Computed values

germania (GeO2) (space group P2_1/c, #14), (101) surface by DFT-r2SCAN => surface energy γ 1.56 J/m²
CuIr6Ta7 (space group P4/mmm, #123) by DFT-r2SCAN => heat of formation -0.53 eV atom⁻¹
LaSbSiZn (space group Pmmn, #59) by r2SCAN+rVV10 => atomic volume 23.7 Å^3/atom
FeGeY (space group P4/nmm, #129) by DFT-r2SCAN => compression modulus 95 GPa
Ra4BaThMo2O12 (space group P-1) by DFT-HSE06 => heat of formation -2.66 eV atom⁻¹
STe2 (space group P3_1, #144) by r2SCAN+rVV10 => atomic volume 31.6 Å^3/atom
Al5As4P (space group I-4m2) by r2SCAN+rVV10 => heat of formation -0.63 eV atom⁻¹
P4Sr3Y2 (space group R3, #146) by DFT-r2SCAN => net magnetization 0.00 μ_B/atom